Calculated properties

Sc2RuAl4Ge2 in I4/mmm, No. 139 by r²SCAN -> magnitude of e²qQ/h at the Ru site 13.2 MHz, highest Ru NQR frequency 3.95 MHz, Vzz at the Al nucleus 3.77 ×10²¹ V/m², EFG asymmetry parameter η at the Al site 1, magnitude of e²qQ/h at the Al site 13.4 MHz, highest Al NQR frequency 3.54 MHz
La9In2Al in P4/mmm, No. 123 by r²SCAN -> lanthanum 5d occupation number per atom 2.3, normalized first moment of the occupied La 5d projected density of states about EF -1.05 eV, lanthanum 4f occupation number per atom 0.1, normalized first moment of the occupied La 4f projected density of states about EF -0.75 eV, indium 5s occupation number per atom 1.2, normalized first moment of the occupied In 5s projected density of states about EF -5.18 eV